Compound & Symmetry & System & Functional & Remark & Result \\
\hline
beta-Si3N4 & P63/m, hexagonal & vacant silicon site neighboring a carbon atom occupying a silicon lattice site, most stable geometry for each charge state & r²SCAN & the spin is unsure; not checked against measurements & relaxation volume (charge 0) -1.9 Å³ \\
ZnTe & F-43m, cubic & cobalt atom occupying a zinc lattice site, most stable geometry for each charge state & DD-r2SCAN & not checked against measurements & relaxation volume (charge -1, Fermi level at the valence band top) -6.4 Å³; relaxation volume (charge -1, Fermi level at the conduction band bottom) -23.3 Å³; slope of the formation energy with tensile biaxial strain in the (001) plane (charge -1, Fermi level at the valence band top) 18 meV/%; slope of the formation energy with tensile strain under uniaxial stress along [110] (charge -1, Fermi level at the valence band top, minimum over orientations) 4 meV/%; slope of the formation energy with tensile strain under uniaxial stress along [110] (charge -1, Fermi level at the valence band top, maximum over orientations) 14 meV/% \\
monoclinic HfO2 & P21/c & Sr on Hf's site next to interstitial Li, in its lowest form at each charge & r²SCAN & not checked against measurements & relaxation volume (charge -1, Fermi level at the valence band top) 17.2 Å³; relaxation volume (charge -1, Fermi level at the conduction band bottom) 16.3 Å³; slope of the formation energy with tensile biaxial strain in the (001) plane (charge -1, Fermi level at the valence band top) -328 meV/%; slope of the formation energy with tensile strain under uniaxial stress along [100] (charge -1, Fermi level at the valence band top) -163 meV/% \\
α-Al2O3 & - & interstitial hydrogen neighboring a zinc atom occupying an aluminum lattice site, most stable geometry for each charge state & HSE06 & not checked against measurements & relaxation volume (charge +1, Fermi level at the valence band top) 8.8 Å³; relaxation volume (charge +1, Fermi level at the conduction band bottom) 17.0 Å³ \\
4H-SiC & P63mc, hexagonal & scandium atom occupying a silicon lattice site neighboring a phosphorus atom occupying a silicon lattice site, most stable geometry for each charge state & r²SCAN & not checked against measurements & relaxation volume (charge +1, Fermi level at the valence band top) 6.6 Å³; relaxation volume (charge +1, Fermi level at the conduction band bottom) 7.0 Å³; slope of the formation energy with tensile biaxial strain in the (001) plane (charge +1, Fermi level at the valence band top) -260 meV/%; slope of the formation energy with tensile strain under uniaxial stress along [100] (charge +1, Fermi level at the valence band top, minimum over orientations) -125 meV/%; slope of the formation energy with tensile strain under uniaxial stress along [100] (charge +1, Fermi level at the valence band top, maximum over orientations) -84 meV/% \\
cuprite (Cu2O) & - & sodium atom occupying a copper lattice site neighboring a chlorine atom occupying an oxygen lattice site, most stable geometry for each charge state & HSE06 & not checked against measurements & relaxation volume (charge +1, Fermi level at the valence band top) 27.5 Å³; relaxation volume (charge +1, Fermi level at the conduction band bottom) 31.3 Å³; slope of the formation energy with tensile biaxial strain in the (001) plane (charge +1, Fermi level at the valence band top, minimum over orientations) -60 meV/%; slope of the formation energy with tensile biaxial strain in the (001) plane (charge +1, Fermi level at the valence band top, maximum over orientations) -58 meV/%; slope of the formation energy with tensile strain under uniaxial stress along [110] (charge +1, Fermi level at the valence band top, minimum over orientations) -30 meV/%; slope of the formation energy with tensile strain under uniaxial stress along [110] (charge +1, Fermi level at the valence band top, maximum over orientations) -11 meV/% \\
c-Si & - & substitutional zinc impurity neighboring a substitutional platinum impurity, most stable geometry for each charge state & r²SCAN & - & relaxation volume (charge 0) -1.7 Å³; slope of the formation energy with tensile biaxial strain in the (001) plane (charge 0) 13 meV/%; slope of the formation energy with tensile strain under uniaxial stress along [110] (charge 0, minimum over orientations) -10 meV/%; slope of the formation energy with tensile strain under uniaxial stress along [110] (charge 0, maximum over orientations) 22 meV/% \\
CaF2 & Fm-3m, cubic & fluorine self-interstitial neighboring an oxygen atom occupying a fluorine lattice site, most stable geometry for each charge state & HSE06 & not checked against measurements & relaxation volume (charge -1, Fermi level at the valence band top) 11.1 Å³; relaxation volume (charge -1, Fermi level at the conduction band bottom) -1.0 Å³ \\
WN & Pm-3m, cubic & C at a vacancy trap on the W sublattice, C at a site neighboring 5 W & r²SCAN & rough, from a coarse k-mesh & relaxation volume 1.4 Å³ \\
HfZrO4 & Pc & C on O's site next to La on Zr's site, an ordered alloy, in its lowest form at each charge & DD-r2SCAN & not checked against measurements & relaxation volume (charge -1, Fermi level at the valence band top) 16.5 Å³; relaxation volume (charge -1, Fermi level at the conduction band bottom) 14.3 Å³; slope of the formation energy with tensile biaxial strain in the (001) plane (charge -1, Fermi level at the valence band top) -214 meV/%; slope of the formation energy with tensile strain under uniaxial stress along [100] (charge -1, Fermi level at the valence band top) -94 meV/% \\
TiSi & Pnma, orthorhombic & interstitial bromine (Br_i) diffusion, Br replacing Si by kick-out at equilibrium, rate-limiting saddle for [010] diffusion, Br first shell 2 Si + 4 Ti, Ti host atoms displaced off ideal sites & r²SCAN & rough, from a coarse k-mesh & relaxation volume 30.8 Å³ \\
ScAl3 & Pm-3m, cubic & vacant aluminum site neighboring interstitial oxygen, in a hole beside the vacant site & r²SCAN & - & relaxation volume (216-site supercell) 3.2 Å³; distance from the defect atom to the nearest Al atom 1.92 Å; distance from the O defect atom to the center of the vacant site 2.22 Å; Bader charge of the O defect atom -1.85 e \\